Calculated properties

Formula & Symmetry & Functional & Bulk modulus B0 [GPa] \\
\hline
rhombohedral BaPd2Sn & No. 166 & AM05 & 59 \\